r2SCAN+rVV10 with HSE06 band edges run on RuAs2(010)/rhombohedral Al2O3(11-23) finished: valence offset (film less substrate) = 1.86 eV, conduction offset (film less substrate) = -5.34 eV
r2SCAN+rVV10 with HSE06 band edges run on VTc(110) contact to Si2N2O(110) (remark: this method failed a lab check: a barrier's change between two metals on one substrate) finished: electron barrier = 3.82 eV, hole barrier = 2.83 eV
r2SCAN+rVV10 run on TmTl(110) on top of cubic TaN(100), coincidence cell 2 finished: work of separation = 2.04 J/m², shortest distance across = 2.27 Å, contact potential = 0.737 eV
r2SCAN+rVV10 run on NbIr(110) on top of InP(110) (remark: this method failed a lab check: work of separation) finished: work of separation = 3.01 J/m²
r2SCAN+rVV10 run on Ta(110)–TiO2(101) (anatase structure) interface finished: spacing = 1.47 Å
r2SCAN+rVV10 run on CrB(111) on top of BaCu2S2(100), coincidence cell 2 finished: shortest distance across = 1.94 Å, interface dipole = 0.267 eV
r2SCAN+rVV10 run on Pm-3m YPd3(111) on Fm-3m Mg2Ge(111) finished: shortest distance across = 2.43 Å, interface dipole = 1.28 eV
r2SCAN+rVV10 run on SrN2O6(110) on top of CuAlTe2(110) finished: work of separation = 0.329 J/m², shortest distance across = 1.89 Å, interface dipole = -0.959 eV
r2SCAN+rVV10 run on MoP(10-10) on top of RuO2(110) finished: work of separation = 2.76 J/m², shortest distance across = 1.60 Å, contact potential = -0.0528 eV
r2SCAN+rVV10 run on TaC(100) on top of B(01-12) finished: shortest distance across = 1.64 Å, interface dipole = -1.22 eV
r2SCAN+rVV10 run on NbIr3(110) on top of LaScO3(100) (remark: this method failed a lab check: work of separation) finished: work of separation = 2.43 J/m²
r2SCAN+rVV10 with HSE06 band edges run on zinc-blende BN(110)/BP(110) finished: valence offset (film less substrate) = -2.19 eV, conduction offset (film less substrate) = 1.65 eV
r2SCAN+rVV10 with HSE06 band edges run on YRh2(100) contact to WO3(001) (remark: this method failed a lab check: a barrier's change between two metals on one substrate) finished: electron barrier = -0.825 eV, hole barrier = 2.49 eV
r2SCAN run on VSi2–AlSb(001) interface finished: interface energy = 1.79 J/m²
r2SCAN+rVV10 with HSE06 band edges run on Hf3AlN(001) contact to Cs2PtC2(10-10) (remark: this method failed a lab check: a barrier's change between two metals on one substrate) finished: electron barrier = 0.0318 eV, hole barrier = 1.48 eV
r2SCAN+rVV10 run on P42/mnm MgF2(100) on Fm-3m CdO(100) finished: work of separation = 0.362 J/m², shortest distance across = 2.16 Å, interface dipole = 1.35 eV